Computed values

formula, symmetry, case, method, result
Y5CS4, No. 87, -, r2SCAN+rVV10, shear modulus 67 GPa; Young modulus 166 GPa
intermetallic Li2Ag5Cd, No. 55, (041) surface, r²SCAN, WF 4.05 eV